Simulation summary

## GeBi3SbTe7 (P3m1), neutral Bi-on-Te antisite (site 2 of 7), 36-atom cell
r2SCAN+rVV10 results
remark: doubtful: the moment doesn't fit the electron count, so bands are partly filled on this k-mesh
net spin moment of the cell: 0.557 μB
largest spin moment on one atom: 0.079 μB

## Br3Cl3V2, substitutional sulfur impurity at the chlorine site (S_Cl) in a sheet, 8.33% S-doped
DFT-HSE06 results
net spin moment of the cell: 15 μB
largest spin moment on one atom: 1.929 μB

## omeiite (OsAs2) (Pnnm), Co substituting for Os, under +0.5% of biaxial strain in the (010) plane, 1 in 8
DFT-PBE results
net spin moment of the cell: 1 μB
largest spin moment on one atom: 0.727 μB

## AlMgO4Sc (R3m, #160), substitutional tin impurity at the aluminum site (SnAl), at a (0001) biaxial strain of +0.5% (ordered structure's axes), site fraction 1/4
DFT-r2SCAN results
remark: doubtful
net spin moment of the cell: 0.125 μB
largest spin moment on one atom: 0.034 μB

## AlGa2N6Sc3 (Cm, #8), substitutional carbon impurity at the nitrogen site (CN) (site 4 of 6), 1 in every 18 substituted
DFT-r2SCAN results
net spin moment of the cell: 1 μB
largest spin moment on one atom: 0.370 μB

## BCa3N3 (P4/mmm, #123), neutral missing calcium atom (VCa) (6-fold site), 28 atoms/cell
DFT-PBE results
remark: doubtful: the moment doesn't fit the electron count, so bands are partly filled on this k-mesh
net spin moment of the cell: 0.667 μB
largest spin moment on one atom: 0.102 μB

## antifluorite lithium selenide (Fm-3m, #225), substitutional chlorine impurity at the selenium site (ClSe), 1 in every 16 substituted
PW91 results
remark: doubtful
net spin moment of the cell: 0.003 μB
largest spin moment on one atom: 0.000 μB

## Pt3SSe5, Sb substituting for S in a sheet, 1 in 4
DFT (LDA) results
net spin moment of the cell: 0.999 μB
largest spin moment on one atom: 0.124 μB

## GeN8Si5 (Pm, #6), neutral missing nitrogen atom (VN) (site 8 of 8), 28 atoms/cell
DFT (LDA) results
remark: doubtful
net spin moment of the cell: 0.481 μB
largest spin moment on one atom: 0.066 μB

## BePS4Y3 (P-43m, #215), substitutional silicon impurity at the phosphorus site (SiP), 1 in every 4 substituted
DFT-PBE results
net spin moment of the cell: 1 μB
largest spin moment on one atom: 0.127 μB

## GeS3SeSn (P1, #1), substitutional bromine impurity at the sulfur site (BrS) (site 1 of 3), 1 in every 18 substituted
DFT-r2SCAN results
net spin moment of the cell: 1 μB
largest spin moment on one atom: 0.158 μB

## MoSeTe (P-6m2, #187), substitutional niobium impurity at the molybdenum site (NbMo) (next to 6 Se), 1 in every 8 substituted
DFT (LDA) results
remark: doubtful
net spin moment of the cell: 0.000 μB
largest spin moment on one atom: 0.000 μB

## Cd3S4Zn (P-43m, #215), neutral missing cadmium atom (VCd), 32 atoms/cell
DFT-PBE results
remark: doubtful: the moment doesn't fit the electron count, so bands are partly filled on this k-mesh
net spin moment of the cell: 0.889 μB
largest spin moment on one atom: 0.100 μB

## Li2HfMoO6 (R3), neutral F interstitial, 40-atom cell
DFT-PBEsol results
net spin moment of the cell: 1 μB
largest spin moment on one atom: 0.394 μB

## Cd5S5SeZn (P3m1, #156), substitutional copper impurity at the cadmium site (CuCd) (site 2 of 5), 1 in every 20 substituted
DFT-PBE results
remark: doubtful: the moment doesn't fit the electron count, so bands are partly filled on this k-mesh
net spin moment of the cell: 0.556 μB
largest spin moment on one atom: 0.215 μB

## InN4Sc2Y (P2/m, #10), neutral missing indium atom (VIn), 32 atoms/cell
DFT-PBE results
remark: doubtful: the moment doesn't fit the electron count, so bands are partly filled on this k-mesh
net spin moment of the cell: 2.108 μB
largest spin moment on one atom: 0.279 μB

## Mg2O3Zn (P-3m1, #164), neutral missing magnesium atom (VMg), 24 atoms/cell
DFT (LDA) results
net spin moment of the cell: 2 μB
largest spin moment on one atom: 0.308 μB

## zinc-blende aluminium phosphide (F-43m, #216), substitutional cadmium impurity at the aluminum site (CdAl), 1 in every 27 substituted
DFT-PBE results
remark: doubtful
net spin moment of the cell: 0.243 μB
largest spin moment on one atom: 0.018 μB

## Al2O3 (aluminum oxide) (R-3, #148), neutral missing aluminum atom (VAl) (site 1 of 3), 40 atoms/cell
DFT-PBE results
net spin moment of the cell: 3 μB
largest spin moment on one atom: 0.282 μB

## HgNa2O2 (I4/mmm, #139), neutral antisite sodium on the mercury sublattice (NaHg), 25 atoms/cell
DFT-PBE results
net spin moment of the cell: 1 μB
largest spin moment on one atom: 0.310 μB

## K2TaNbO6 (Pm), Hf substituting for Nb, 1 in 4
DFT-PBE results
remark: doubtful
net spin moment of the cell: 0.161 μB
largest spin moment on one atom: 0.018 μB

## Ga2In2SSe3 (P3m1, #156), substitutional cadmium impurity at the gallium site (CdGa) (site 2 of 2), 1 in every 8 substituted
PBE+D3(BJ) results
remark: doubtful: the moment doesn't fit the electron count, so bands are partly filled on this k-mesh
net spin moment of the cell: 0.555 μB
largest spin moment on one atom: 0.032 μB

## HfO2 (hafnia) (Pbca, #61), neutral missing hafnium atom (VHf), 24 atoms/cell
DFT-r2SCAN results
net spin moment of the cell: 4 μB
largest spin moment on one atom: 0.618 μB

## AlGaZnO4 (R3m), N substituting for O (next to 3 Ga), 25% N
LDA+U results
net spin moment of the cell: 1 μB
largest spin moment on one atom: 0.510 μB